Simulation summary

r2SCAN+D3(BJ) run on K₂CdSnS₄ in C2 finished: formation energy = -1.10 eV/atom